Simulation summary

Q: What does rev-vdW-DF2 give for C6H6 adsorbed on Ir(111)?
A: The shortest C–Ir bond length between adsorbate and surface is 2.18 angstrom and the r_max(C–C), adsorbate-internal bonds is 1.48 angstrom.